First-principles data

* BeMgGe2N4 (Ama2): DFT-r2SCAN volume 10.5 Å³/atom